Simulation summary

Calculations on PdSe2Br6 (P-1) with optB86b-vdW yield a ρ_calc of 4.53 g/cm³ and a decomposition energy (negative if stable) of 14 meV per atom.
With r2SCAN+rVV10, we obtain for BaSbF (Pnma) a ρ_calc of 5.34 g/cm³, a decomposition energy (negative if stable) of 70 meV per atom, a cohesive energy (E_coh) of 4.46 eV per atom and a DOS at the Fermi level of 0.10 per eV per atom.
Calculations on Ag2BiTeI3 (Amm2) with r2SCAN+rVV10 yield a ρ_calc of 6.40 g/cm³, a decomposition energy (negative if stable) of 18 meV per atom and a cohesive energy (E_coh) of 2.56 eV per atom.
Calculations on YHf2SbO8 (P1) with r²SCAN yield a ρ_calc of 7.97 g/cm³, a decomposition energy (negative if stable) of 32 meV per atom and a cohesive energy (E_coh) of 6.69 eV per atom.
Calculations on RhCu2 intermetallic (P-3m1) with r²SCAN yield a ρ_calc of 10.26 g/cm³, a decomposition energy (negative if stable) of 35 meV per atom, a cohesive energy (E_coh) of 4.38 eV per atom and a DOS at the Fermi level of 0.54 per eV per atom.
Calculations on LiAuGa intermetallic (Fmmm) with r²SCAN yield a ρ_calc of 8.76 g/cm³, a cohesive energy (E_coh) of 3.00 eV per atom and a DOS at the Fermi level of 0.26 per eV per atom.
With r²SCAN, we obtain for CsFeH3 (cesium iron hydride) (Pm-3m) a ρ_calc of 4.57 g/cm³, a decomposition energy (negative if stable) of 370 meV per atom, a cohesive energy (E_coh) of 2.25 eV per atom and a DOS at the Fermi level of 0.09 per eV per atom.
With r2SCAN+rVV10, we obtain for I-Cu2WS4 (I-42m) a ρ_calc of 4.96 g/cm³, a decomposition energy (negative if stable) of 39 meV per atom and a cohesive energy (E_coh) of 4.66 eV per atom.
Calculations on Mn3SiN4 (I-4m2) with r²SCAN yield a ρ_calc of 5.06 g/cm³, a decomposition energy (negative if stable) of 270 meV per atom, a cohesive energy (E_coh) of 4.73 eV per atom and a DOS at the Fermi level of 0.33 per eV per atom.
Calculations on NiCrF6 (nickel chromium fluoride) (R-3) with r2SCAN+U yield a ρ_calc of 4.00 g/cm³ and a decomposition energy (negative if stable) of -41 meV per atom.
With r2SCAN+rVV10, we obtain for K2FeScO4 (potassium iron scandium oxide) (I-4) a ρ_calc of 3.08 g/cm³, a decomposition energy (negative if stable) of 101 meV per atom and a cohesive energy (E_coh) of 5.15 eV per atom.
Calculations on RbScO2 (rubidium scandium oxide) (P63/mmc) with r²SCAN yield a ρ_calc of 4.61 g/cm³, a decomposition energy (negative if stable) of -27 meV per atom and a cohesive energy (E_coh) of 5.55 eV per atom.
Calculations on NaLu3O4Cl2 (Cmcm) with GGA-PBE yield a ρ_calc of 5.97 g/cm³ and a cohesive energy (E_coh) of 5.64 eV per atom.
With r2SCAN+rVV10, we obtain for Ba5H2Se3F10 (P1) a ρ_calc of 5.07 g/cm³, a decomposition energy (negative if stable) of 27 meV per atom and a cohesive energy (E_coh) of 4.78 eV per atom.
Calculations on Cs3NaSn4 (Cmcm) with GGA-PBE yield a ρ_calc of 3.88 g/cm³, a decomposition energy (negative if stable) of 55 meV per atom and a cohesive energy (E_coh) of 2.25 eV per atom.
With r²SCAN, we obtain for Cu3MnO5 (copper manganese oxide) (C2/m) a ρ_calc of 5.82 g/cm³ and a cohesive energy (E_coh) of 4.29 eV per atom.
With GGA-PBE, we obtain for ordered AgTe0.5Se0.5 (Pca21) a ρ_calc of 6.80 g/cm³, a decomposition energy (negative if stable) of 24 meV per atom and a cohesive energy (E_coh) of 2.57 eV per atom.
Calculations on Ag12Te5S2 (P1) with GGA-PBE yield a ρ_calc of 7.41 g/cm³, a cohesive energy (E_coh) of 2.56 eV per atom and a DOS at the Fermi level of 0.30 per eV per atom.
With r²SCAN, we obtain for Zr3Mo2Si3 (P63/mcm) a ρ_calc of 6.72 g/cm³, a cohesive energy (E_coh) of 6.04 eV per atom and a DOS at the Fermi level of 0.376 per eV per atom.
Calculations on Mn6P2N (C2/m) with GGA-PBEsol yield a ρ_calc of 7.23 g/cm³ and a DOS at the Fermi level of 0.76 per eV per atom.
Experimentally, Ba(OH)2 (rhombic) has a density of 4.5 g/cm³ (293 K). Calculations on Ba(OH)2 (Cc) with r²SCAN yield a ρ_calc of 4.62 g/cm³, a decomposition energy (negative if stable) of 23 meV per atom and a cohesive energy (E_coh) of 4.39 eV per atom.
Calculations on PuAsSe (P4/nmm) with GGA-PBEsol yield a ρ_calc of 10.46 g/cm³ and a DOS at the Fermi level of 1.54 per eV per atom.
Calculations on cubic FeZrF6 with r²SCAN yield a ρ_calc of 3.22 g/cm³, a decomposition energy (negative if stable) of 26 meV per atom and a cohesive energy (E_coh) of 5.34 eV per atom.
With r2SCAN+U, we obtain for Cs2NaPbF6 (cesium sodium lead fluoride) (Fm-3m) a ρ_calc of 5.36 g/cm³.